compound  symmetry  theory  site-resolved magnetic moment (Ir) [μ_B]  site-resolved magnetic moment (O) [μ_B]
Ba2IrO6  Fm-3m  r²SCAN  0.30  0.05